DFT results

CrAl₂F₉ (space group #164); r²SCAN+U; magnetic moment 0.00 Bohr magnetons per atom
cadmium tellurate (space group #13); HSE06; magnetic moment 0.00 Bohr magnetons per atom
SnOsSc₂ (space group #11); r²SCAN+rVV10; magnetic moment 0.00 Bohr magnetons per atom
Hg₅Br₂ (space group #15); r²SCAN+rVV10; magnetic moment 0.00 Bohr magnetons per atom
Sn₃Zr₅O (space group #193); r²SCAN; magnetic moment 0.00 Bohr magnetons per atom
Tl₆SeS₂ (space group #157); r²SCAN+rVV10; magnetic moment 0.00 Bohr magnetons per atom
InPbLiO₄ (space group #74); r²SCAN+rVV10; magnetic moment 0.00 Bohr magnetons per atom
AuSn3Se2 (space group P4/nmm); r²SCAN; magnetic moment 0.00 Bohr magnetons per atom
Li2Ti4O9 (space group P-3c1); r²SCAN; magnetic moment 0.00 Bohr magnetons per atom
InZnCsSe₃ (space group #63); r²SCAN+rVV10; magnetic moment 0.00 Bohr magnetons per atom
MgRh3B2 (space group P6/mmm); r²SCAN; magnetic moment 0.00 Bohr magnetons per atom
In₂AuCa₆ (space group #189); r²SCAN; magnetic moment 0.19 Bohr magnetons per atom
tetragonal strontium nickel molybdate; PBE0; magnetic moment 0.00 Bohr magnetons per atom
Ga₃Zr₁₀Sb₃ (space group #189); r²SCAN+rVV10; magnetic moment 0.00 Bohr magnetons per atom
MoSb₂Se (space group #14); r²SCAN; magnetic moment 0.00 Bohr magnetons per atom
scheelite-type calcium wolframate; HSE06; magnetic moment 0.00 Bohr magnetons per atom
chalcopyrite CuTlS₂; r²SCAN+rVV10; magnetic moment 0.00 Bohr magnetons per atom
Ni₄BaO₈ (space group #166); r²SCAN+U; magnetic moment 0.00 Bohr magnetons per atom
LaSb₃O₉ (space group #63); HSE06; magnetic moment 0.00 Bohr magnetons per atom
V5Ge3C (space group P63/mcm); r²SCAN; magnetic moment 0.00 Bohr magnetons per atom
BiPd₆Mn (space group #123); r²SCAN+rVV10 (remark: the magnetic order is undecided); magnetic moment 0.62 Bohr magnetons per atom
CaSi₂B₂O₈ (space group #2); r²SCAN+rVV10; magnetic moment 0.00 Bohr magnetons per atom
Ni₃HfGe₂ (space group #12); r²SCAN (remark: the magnetic order is undecided); magnetic moment 0.00 Bohr magnetons per atom
manganese(II) molybdate (space group #2); r²SCAN+U; magnetic moment 0.00 Bohr magnetons per atom